PBEsol gives ScCoB2 (Amm2, #38) a density of 4.693 g/cm³, an avg. NN distance r_NN of 1.933 Å, a unit cell dimension a of 3.138 Å, a cell length b of 4.813 Å, a c lattice constant of 5.881 Å and an average B nearest-neighbor distance of 1.653 Å.
PBEsol gives FeNiPd3Au (Pmmm, #47) (1 + 1 superlattice) a density of 12.55 g/cm³, an avg. NN distance r_NN of 2.613 Å, a unit cell dimension a of 3.791 Å, a cell length b of 3.833 Å, a c lattice constant of 11.49 Å and a Fe–neighbour distance averaged over the 12 closest atoms of 2.686 Å.
r2SCAN gives ordered CaAl2Sn0.5Ge0.5 (Cmmm, #65) a density of 3.765 g/cm³, an avg. NN distance r_NN of 3.027 Å, a unit cell dimension a of 8.595 Å, a c lattice constant of 4.307 Å and an Al–neighbour distance averaged over the 12 closest atoms of 3.095 Å.
r2SCAN predicts that WPtRhCo (Pma2, #28) (2 + 2 superlattice) has a density of 16.26 g/cm³, an avg. NN distance r_NN of 2.605 Å, a unit cell dimension a of 4.380 Å, a cell length b of 9.353 Å, a c lattice constant of 5.391 Å and a Rh–neighbour distance averaged over the 12 closest atoms of 2.693 Å.
PBEsol predicts that ZrSnS2TeSe (Cc, #9) (1 + 1 superlattice) has a density of 5.193 g/cm³, an avg. NN distance r_NN of 2.608 Å, a unit cell dimension a of 10.45 Å, a cell length b of 11.16 Å, a c lattice constant of 7.361 Å and a conventional unit cell angle β of 134.2 °.
HSE06 gives CdAt2 (I-42d, #122) a density of 6.027 g/cm³, an avg. NN distance r_NN of 2.905 Å, a unit cell dimension a of 6.851 Å, a c lattice constant of 12.50 Å and a Cd–neighbour distance averaged over the 4 closest atoms of 2.905 Å.
r2SCAN gives BaMg2AuCd (I4mm) a density of 6.037 g/cm³, an avg. NN distance r_NN of 2.980 Å, a unit cell dimension a of 4.623 Å, a c lattice constant of 12.75 Å and a Cd–neighbour distance averaged over the 5 closest atoms of 2.966 Å.
r2SCAN gives ordered SrPt2Sn0.5Ge0.5Si (P21/m, #11) (2 + 2 superlattice) a density of 10.11 g/cm³, an avg. NN distance r_NN of 2.619 Å, a unit cell dimension a of 8.903 Å, a cell length b of 4.374 Å, a c lattice constant of 10.15 Å and a conventional unit cell angle β of 90.64 °.
PBEsol predicts that Ca2Mn2SbAsH2 (P4mm) (1 + 1 superlattice) (remark: not the ground state) has a density of 5.155 g/cm³, an avg. NN distance r_NN of 2.343 Å, a unit cell dimension a of 3.874 Å, a c lattice constant of 8.344 Å, an As–neighbour distance averaged over the 4 closest atoms of 2.388 Å and a Sb–neighbour distance averaged over the 4 closest atoms of 2.561 Å.
r2SCAN predicts that Ta5Cu (P4/mmm) has a density of 15.78 g/cm³, an avg. NN distance r_NN of 2.789 Å, a unit cell dimension a of 3.301 Å, a c lattice constant of 9.349 Å and a Ta–neighbour distance averaged over the 14 closest atoms of 3.002 Å.
HSE06 predicts that AgGaSeS (P-4m2, #115) (2 + 2 superlattice) has a density of 5.135 g/cm³, an avg. NN distance r_NN of 2.418 Å, a unit cell dimension a of 3.864 Å, a c lattice constant of 12.50 Å, a Se–neighbour distance averaged over the 4 closest atoms of 2.538 Å and a S–neighbour distance averaged over the 4 closest atoms of 2.442 Å.
PBEsol predicts that RbZnAs (P63/mmc, #194) has a density of 4.500 g/cm³, an avg. NN distance r_NN of 2.836 Å, a unit cell dimension a of 4.217 Å, a c lattice constant of 10.82 Å and an As–neighbour distance averaged over the 3 closest atoms of 2.435 Å.
PBEsol gives MnCu2Ag2ZnAl2 (P4/mmm, #123) (2 + 2 superlattice) a density of 7.655 g/cm³, an avg. NN distance r_NN of 2.616 Å, a unit cell dimension a of 4.071 Å, a c lattice constant of 13.54 Å, a Cu–neighbour distance averaged over the 12 closest atoms of 2.655 Å and an Ag–neighbour distance averaged over the 12 closest atoms of 2.798 Å.
PBEsol gives TiCoNiAl2 (Pm, #6) (1 + 1 superlattice) a density of 5.564 g/cm³, an avg. NN distance r_NN of 2.466 Å, a unit cell dimension a of 4.740 Å, a cell length b of 2.755 Å, a c lattice constant of 10.14 Å and a conventional unit cell angle β of 98.69 °.
r2SCAN+D3(BJ) predicts that ScHBr2 (P63/mmc, #194) has a density of 4.431 g/cm³, an avg. NN distance r_NN of 2.420 Å, a unit cell dimension a of 3.588 Å, a c lattice constant of 13.83 Å and a Sc–neighbour distance averaged over the 3 closest atoms of 2.072 Å.
HSE06 predicts that Ag2ScAlO4 (P2/c, #13) (2 + 2 superlattice) has a density of 5.901 g/cm³, an avg. NN distance r_NN of 1.993 Å, a unit cell dimension a of 6.386 Å, a cell length b of 6.132 Å, a c lattice constant of 5.256 Å and a conventional unit cell angle β of 105.9 °.
r2SCAN gives IrGaSi (P2/m, #10) (1 + 1 superlattice) a density of 10.69 g/cm³, an avg. NN distance r_NN of 2.471 Å, a unit cell dimension a of 7.492 Å, a cell length b of 3.072 Å, a c lattice constant of 8.487 Å and a conventional unit cell angle β of 112.7 °.
Experiment gives Nb3Sb (Pm-3n) a density of 9.126 g/cm³ (β-W) and a = 5.262 Å (A15). r2SCAN gives Cr3Si-type Nb3Sb a density of 9.046 g/cm³, an avg. NN distance r_NN of 2.717 Å, a unit cell dimension a of 5.278 Å and a Sb–neighbour distance averaged over the 12 closest atoms of 2.950 Å.
r2SCAN predicts that Hf3Zr3GeBi2 (P3, #143) (2 + 2 superlattice) has a density of 10.71 g/cm³, an avg. NN distance r_NN of 2.834 Å, a unit cell dimension a of 7.724 Å, a c lattice constant of 7.804 Å, a Zr–neighbour distance averaged over the 8 closest atoms of 3.073 Å and a Hf–neighbour distance averaged over the 8 closest atoms of 3.051 Å.
r2SCAN predicts that Zr2Cu2SnSiP2 (P-4m2) has a density of 6.582 g/cm³, an avg. NN distance r_NN of 2.558 Å, a unit cell dimension a of 3.700 Å, a c lattice constant of 9.552 Å and a Zr–neighbour distance averaged over the 12 closest atoms of 2.938 Å.
r2SCAN predicts that Ti6SnPb (P-3, #147) (3 + 3 superlattice) has a density of 7.021 g/cm³, an avg. NN distance r_NN of 2.700 Å, a unit cell dimension a of 7.427 Å, a c lattice constant of 9.106 Å, a Sn–neighbour distance averaged over the 12 closest atoms of 2.902 Å and a Pb–neighbour distance averaged over the 12 closest atoms of 2.973 Å.
r2SCAN predicts that Ba2HFI2 (P-4m2, #115) (1 + 1 superlattice) has a density of 5.213 g/cm³, an avg. NN distance r_NN of 2.995 Å, a unit cell dimension a of 4.708 Å, a c lattice constant of 7.882 Å, a F–neighbour distance averaged over the 4 closest atoms of 2.704 Å and a H–neighbour distance averaged over the 4 closest atoms of 2.704 Å.
r2SCAN predicts that CoRhIn4 (Pmmm, #47) (1 + 1 superlattice) has a density of 8.486 g/cm³, an avg. NN distance r_NN of 2.676 Å, a unit cell dimension a of 2.964 Å, a cell length b of 4.537 Å, a c lattice constant of 9.038 Å and a Rh–neighbour distance averaged over the 10 closest atoms of 2.781 Å.
r2SCAN gives Ta6GaPt (Pm-3, #200) a density of 16.23 g/cm³, an avg. NN distance r_NN of 2.649 Å, a unit cell dimension a of 5.169 Å and a Ta–neighbour distance averaged over the 14 closest atoms of 3.004 Å.